Formula  Symmetry  Theory  Remark  Result
cobalt disilicide (CoSi2)  I4/mcm, No. 140  DFT-LDA  -  DOS near EF (about ±0.2 eV) 0.337 states/eV per atom
LiBrF6  R-3m, No. 166  PET-MAD-S 1.6 (machine-learned potential)  without LO-TO splitting  highest-frequency Γ mode without LO–TO splitting 567 cm⁻¹